Computed values

orthorhombic Au₂Co₃Cu₂Sc₂ [Fmm2] | DFT (PBEsol) | average volume per atom 14.0 A^3/atom
trigonal C₄MoSi₂Ta [P3m1] | PET-OMat-S (machine-learned potential) | lowest optical phonon frequency at Γ (imaginary shown as negative) 69.10 cm-1
rhombohedral Al₄IrNi₂Rh [R3̄m], (112̄0) surface plane, 10.4-Å-thick slab | DFT (PBEsol) | workfunction 4.93 eV
rhombohedral AlCr₃Se₈Zn₂ [R3̄m], Cuᵢ (q = 0) center, 28 atoms/cell | DFT-LDA (remark: doubtful: the moment doesn't fit the electron count, so bands are partly filled on this k-mesh) | cell spin magnetic moment 18.78 μB | maximum local spin moment 3.389 μB
orthorhombic LaPTe [Pnma], (010) surface plane, 4.0-Å-thick slab | HSE06 hybrid DFT (remark: doubtful: it includes the strain energy of another functional's geometry) | surface energy σ 0.55 J m-2
BeZnCuGaS4 [I-4] | LDA+U | mh* (harmonic average over directions) 0.430 mₑ
cubic Mg₇Sc [Fm3̄m], Hf_{Sc} center, substituted fraction x = 1/8 | r2SCAN meta-GGA | a 9.024 Å | mean dopant-site bond length (CN = 12) 3.146 Å | ΔV_atom/V_atom -0.394 %
orthorhombic As₃CdCsZn₃ [Pmm2], V_{As} (q = 0) center (next to 2 Cd and 6 Zn), supercell size: 32 atoms, reference: pure elements | r2SCAN meta-GGA | formation energy E_f 1.43 eV
rhombohedral Pb₄S₂Se₃Sn [R3m], Cl_{Se} center (site 3 of 3), substituted fraction x = 1/12 | DFT-LDA (remark: doubtful: it includes the strain energy of another functional's geometry) | ΔE_sub -0.36 eV
LiSrBi [P4/nmm], (100) surface, 7.2 Å film | MVS | electron affinity 1.73 eV
monoclinic Al₆PdPt₉ [Cm], pair arrangement: intermediate | r2SCAN meta-GGA | a 10.83 Å | lattice constant b 7.968 Å | c lattice constant 10.75 Å | shortest Pd···Pd pair distance d_min 3.330 Å
triclinic C₆Hf₂Nb₇ [P1] | DFT (PBEsol) | DOS near EF (about ±0.4 eV) 0.342 states/eV per atom | mixing energy relative to Hf₃C₂ and Nb₃C₂ in the R3̄m structure -20.89 meV/atom
AgSi2Bi2As [Cc] | DFT (PBEsol) | E_f 0.28 eV per atom
triclinic Al₃GaN₄ [P1̄], V_{Al} (q = 0) center (site 2 of 3), 32 atoms/cell | r2SCAN meta-GGA | average nearest-neighbor outward relaxation at the defect site 0.097 Å | largest displacement magnitude among host-lattice atoms 0.105 Å
PbHfO3 [P21/m], (010) surface, 6.9 Å film | DFT (PBEsol) | electron affinity 2.50 eV
orthorhombic Al₅Rh₆Ti [Cmmm], V_{Rh} (q = 0) center (next to 7 Al and 1 Ti), 36 atoms/cell | rev-vdW-DF2 | DOS near EF (about ±0.4 eV) 0.388 states/eV per atom
Pt3In7 [Im-3m], Al substituting for Pt, 1 in 12 | HSE06 hybrid DFT (remark: doubtful: it includes the strain energy of another functional's geometry) | ΔE_sub 2.15 eV
triclinic Pd₃Te₁₀Zr₂ [P1̄], V_{Te} (q = 0) center (site 1 of 5), supercell size: 30 atoms, reference: pure elements | r2SCAN-L (remark: doubtful: it includes the strain energy of another functional's geometry) | formation energy E_f 1.05 eV
Sr3CaMgIn3 [R3m] | r2SCAN meta-GGA | density ρ 4.268 g/cm³ | mean nearest-neighbour (NN) spacing 3.437 Å | a 5.692 Å | c lattice constant 27.94 Å | Sr–neighbour distance averaged over the 8 closest atoms 3.489 Å | Ca–neighbour distance averaged over the 8 closest atoms 3.490 Å
TeZr₃, (110)-oriented slab, around 10 angstroms thick, outermost tellurium swapped out for sulfur | DFT (PBEsol) | mean nearest-neighbour (NN) spacing 2.886 Å | thickness excluding van der Waals radii 7.574 Å | first-neighbor distance from a substitutional site to the film's host atoms 2.771 Å
orthorhombic InMn₃Ti₅ [Imm2] | BEEF-vdW (remark: doubtful: it includes the strain energy of another functional's geometry) | mixing energy relative to Ti₈In and Mn₈In in the I4/mmm structure -191.1 meV/atom
rhombohedral AsSc₂Sn [R3̄m], Ti_{Sc} center, substituted fraction x = 1/14 | DFT (PBEsol) | DOS near EF (about ±0.4 eV) 0.406 states/eV per atom
HfNb5Mn4Ru2 [Imm2], middle pair | DFT (PBEsol) | DOS near EF (about ±0.4 eV) 0.626 states/eV per atom | pair binding energy (negative = bound) -0.231 eV
CaSb2 [Fddd], As substituting for Sb (next to 4 Ca and 8 Sb), 1 in 16 | MACE-MPA-0 (machine-learned potential) | ΔE_sub -0.06 eV